Formula & Space group & Theory & Magnetic moment [μ_B/atom] \\
\hline
HfTiSe & P4/nmm & r2SCAN+rVV10 & 0.00 \\